Computed values

crystal & space group & method & bulk modulus [GPa] \\
\hline
Au3Sn4 & C2/m & SevenNet-l3i5 (machine-learned potential) & 64 \\
Cu3AgO4 & Fmmm & SevenNet-0 (machine-learned potential) & 128 \\
CoMg4 & Pm-3m & rVV10 & 40 \\
YCu4Zn2 & I4/mmm & PET-MAD-S 1.6 (machine-learned potential) & 100 \\